Crystal	Case	Method	Remark	Result
nitrogen vacancy located in the (213̄0) 180° domain wall of wurtzite-structure AlN	inversion domain boundary (IDB*) stepping via migration of its kinks, kink spacing 2½ cells, +2% biaxial strain normal to the polar axis, q = +1, 82 Å² of wall per defect	r2SCAN+rVV10	not checked against measurements; uncorrected for its images' field, which can attract the wall	Eb to the domain wall (positive if attractive) 0.191 eV; absolute energy difference between the two domains 0.000 eV
H replacing N at the 180° (101̄0) DW in wurtzite-phase AlN	zigzag inversion domain wall IDB*, defect charge +2, one defect in every 93 Å² of wall plane	HSE06 on r2SCAN+rVV10 geometries	not checked against measurements; uncorrected for its images' field, which can attract the wall	Eb to the domain wall (positive if attractive) 0.511 eV; absolute energy difference between the two domains 0.000 eV
V_O–Y_Hf defect associate at the (011) wall between head-to-tail 90° domains in polar Pca2₁ HfO₂	a twin that exchanges b and c, by the operation (a,c,b), charge +1, defect at (0, 0, 0) and (0.25, -0.25, -0.25) of the non-polar parent's cell, 3-fold O site, one defect per 74 Å² of wall	LDA on r2SCAN+rVV10 geometries	not checked against measurements; the periodic cell distorts the wall's potential step; the wall slides freely from some places; uncorrected for its images' field, which can attract the wall	Eb to the domain wall (positive if attractive) 0.726 eV
substitutional Al on the Hf site with a paired O vacancy at the 180° domain boundary on the (100) plane in polar Pca2₁ Hf₀.₅Zr₀.₅O₂	flipped tetragonal pattern, in-register polar layers, cation layers alternate along c, pair at (0, 0, 0) and (0.25, -0.25, 0.25) of nonpolar parent cell, total charge +1, O site CN 3, DW area 51 Å²/pair	PBEsol on r2SCAN+rVV10 geometries	not checked against measurements; the defect changes its form as the wall passes; a layer can be half reversed, so the wall's places are only nominal; the wall doesn't stay at some places; the wall slides freely from some places; uncorrected for its images' field, which can attract the wall	Eb to the domain wall (positive if attractive) 0.992 eV
Ca in place of Ga at the 180° domain wall on (21-30) in wurtzite GaN	an IDB* with a kink every 2½ cells, whose step moves those kinks, charge -1, one defect per 87 Å² of wall	HSE06 on r2SCAN+rVV10 geometries	not checked against measurements; uncorrected for its images' field, which can attract the wall	Eb to the domain wall (positive if attractive) 0.181 eV; absolute energy difference between the two domains 0.000 eV
Sc in place of Al paired with O in place of N at the 180° domain wall on (21-30) in wurtzite AlN	an IDB* with a kink every 2½ cells, whose step moves those kinks, charge +1, defect at (0.333, 0.667, 0) and (-0.333, 0.333, 0) of the non-polar parent's cell, one defect per 123 Å² of wall	PBEsol on r2SCAN+rVV10 geometries	not checked against measurements; uncorrected for its images' field, which can attract the wall	Eb to the domain wall (positive if attractive) 0.218 eV; absolute energy difference between the two domains 0.000 eV
Sc replacing Al at the 180° (101̄0) DW in wurtzite-phase AlN	zigzag inversion domain wall IDB*, defect charge 0, one defect in every 93 Å² of wall plane	LDA on r2SCAN+rVV10 geometries	not checked against measurements	Eb to the domain wall (positive if attractive) 0.092 eV; absolute energy difference between the two domains 0.000 eV
Cd replacing Al at the 180° (101̄0) DW in wurtzite-phase AlN	zigzag inversion domain wall IDB*, defect charge -1, one defect in every 93 Å² of wall plane	PBEsol on r2SCAN+rVV10 geometries	not checked against measurements; uncorrected for its images' field, which can attract the wall	Eb to the domain wall (positive if attractive) 0.038 eV; absolute energy difference between the two domains 0.000 eV